Compound  Space group  System  Method  Remark  Result
LiSbSe2  R-3m  lattice parameters set to InSbSe2 values  DFT-PBEsol  -  isotropic shear modulus μ (Hill approximation) 11.94 GPa; Hill-averaged Young's modulus 29.70 GPa; elastic constant C11 57.74 GPa; elastic constant C12 12.27 GPa; elastic constant C13 3.35 GPa
BiY2FeO6  R3  -  GW (G0W0 from HSE06)  not the ground state  theoretical bandgap 3.61 eV